Computed values

We ran DFT (PBEsol) on Ag2Al2Se3S (C2) and found that its hole conductivity effective mass (directional harmonic mean) is 0.403 m_e, its modulus of rigidity (Hill average) is 18.06 GPa, its VRH Young's modulus is 48.98 GPa, its highest Γ-point phonon frequency of the simulation cell is 411.2 cm-1, its formation energy referenced to the I4̄2d phases of AgAlSe₂ and AgAlS₂ is 2.688 meV atom⁻¹ and its polycrystalline transverse sound velocity is 1.933 km/s.

When ordered LiMg₀.₅Cd₀.₅Sb (P4̄m2) is calculated with DFT (PBEsol), the hole conductivity effective mass (directional harmonic mean) is 0.164 m_e, the modulus of rigidity (Hill average) is 25.24 GPa, the VRH Young's modulus is 62.78 GPa, the elastic stiffness coefficient c11 is 78.03 GPa and the elastic stiffness coefficient c12 is 17.67 GPa.

We ran DFT (PBEsol) on ordered In₀.₄Ga₀.₄Al₀.₂As (I4̄m2) (remark: doubtful: the gap is so narrow that the bands may be inverted) and found that its hole conductivity effective mass (directional harmonic mean) is 0.050 m_e.

When CsGaF₄ (P4/mmm) is calculated with r2SCAN meta-GGA, the hole conductivity effective mass (directional harmonic mean) is 2.217 m_e.

When MgZrIrIn (F4̄3m) is calculated with TM, the hole conductivity effective mass (directional harmonic mean) is 0.578 m_e.

We ran DFT (PBEsol) on Ga₃Al₂BN₆ (P3m1) and found that its hole conductivity effective mass (directional harmonic mean) is 0.623 m_e, its modulus of rigidity (Hill average) is 69.82 GPa, its VRH Young's modulus is 188.3 GPa, its elastic stiffness coefficient c11 is 285.8 GPa and its elastic stiffness coefficient c12 is 218.9 GPa.

We ran DFT (PBEsol) on ordered AlSb₀.₇₅As₀.₂₅ (P4̄3m) and found that its hole conductivity effective mass (directional harmonic mean) is 0.177 m_e, its modulus of rigidity (Hill average) is 31.04 GPa, its VRH Young's modulus is 78.90 GPa, its highest Γ-point phonon frequency of the simulation cell is 348.5 cm-1, its formation energy referenced to the F4̄3m phases of AlAs and AlSb is 22.66 meV atom⁻¹ and its ν (Hill average) is 0.271.

When ordered Mg₀.₂₅Hg₀.₂₅Zn₀.₅Se (P3m1) is calculated with DFT (PBEsol), the hole conductivity effective mass (directional harmonic mean) is 0.171 m_e, the modulus of rigidity (Hill average) is 19.13 GPa, the VRH Young's modulus is 51.43 GPa, the elastic stiffness coefficient c11 is 79.81 GPa and the elastic stiffness coefficient c12 is 43.20 GPa.

We ran DFT (PBEsol) on Ca2Li2HfSe5 (C2/m) and found that its hole conductivity effective mass (directional harmonic mean) is 0.390 m_e, its modulus of rigidity (Hill average) is 26.83 GPa, its VRH Young's modulus is 68.04 GPa, its highest Γ-point phonon frequency of the simulation cell is 426.8 cm-1, its ν (Hill average) is 0.268 and its longitudinal wave velocity of the polycrystalline aggregate is 4.094 km/s.

When Ba₂TiSnS₆ (R3̄) is calculated with TASK (remark: doubtful), the hole conductivity effective mass (directional harmonic mean) is 0.582 m_e.

We ran r2SCAN meta-GGA on BaMgSO (Cmcm) and found that its hole conductivity effective mass (directional harmonic mean) is 0.841 m_e, its modulus of rigidity (Hill average) is 37.10 GPa, its VRH Young's modulus is 92.18 GPa, its highest Γ-point phonon frequency of the simulation cell is 670.9 cm-1, its ν (Hill average) is 0.242 and its longitudinal wave velocity of the polycrystalline aggregate is 5.064 km/s.

We ran r2SCAN meta-GGA on HgN₂ (C2/m) and found that its hole conductivity effective mass (directional harmonic mean) is 0.537 m_e.

When TlHSiF6 (P1) is calculated with DFT (PBEsol) (remark: doubtful), the hole conductivity effective mass (directional harmonic mean) is 2.710 m_e.

When Cd₂AsCl (I4̄2d) is calculated with r2SCAN-L (remark: doubtful), the hole conductivity effective mass (directional harmonic mean) is 2.194 m_e.

When Ag₂ZnI₄ (P4̄2m) is calculated with TM, the hole conductivity effective mass (directional harmonic mean) is 0.549 m_e.

We ran DFT (PBEsol) on Cs5HBr4 (I4/m) (remark: doubtful) and found that its hole conductivity effective mass (directional harmonic mean) is 3.118 m_e.